Calculated properties

r²SCAN gives intermetallic V2CrCo3Ga2 in Pn-3m a shear modulus of 109 GPa and a Young's modulus (Y) of 275 GPa.

r²SCAN predicts that Ir2O5 in C2/c has a shear modulus of 99 GPa and a Young's modulus (Y) of 254 GPa.

r²SCAN gives CrZrN2 (chromium zirconium nitride) in Pnma a shear modulus of 168 GPa and a Young's modulus (Y) of 410 GPa.

r²SCAN gives Ni2GaO4 (nickel gallium oxide) in Fd-3m a shear modulus of 53 GPa and a Young's modulus (Y) of 148 GPa.

r²SCAN predicts that La3Ni4Ga4 in I-43m has a shear modulus of 39 GPa and a Young's modulus (Y) of 104 GPa.

r²SCAN predicts that intermetallic Nb5CuSn3 in P6_3/mcm has a shear modulus of 92 GPa and a Young's modulus (Y) of 232 GPa.

r²SCAN gives TiNiGe (titanium nickel germanide) in Pnma a shear modulus of 92 GPa and a Young's modulus (Y) of 234 GPa.

r²SCAN gives Cd3Ga2Te6 (cadmium gallium telluride) in C2 a shear modulus of 14.7 GPa and a Young's modulus (Y) of 38 GPa.

r²SCAN predicts that SrZn2P2 (strontium zinc phosphide) in P-3m1 has a shear modulus of 47 GPa and a Young's modulus (Y) of 115 GPa.

r²SCAN gives Cs2Te2 in P63/mmc a shear modulus of 5 GPa and a Young's modulus (Y) of 13 GPa.

r²SCAN gives FeNiSb4 (iron nickel antimonide) in P2_1/c a shear modulus of 53 GPa and a Young's modulus (Y) of 132 GPa.

r²SCAN predicts that intermetallic Ta2Cu2Be15 in R-3m has a shear modulus of 147 GPa and a Young's modulus (Y) of 336 GPa.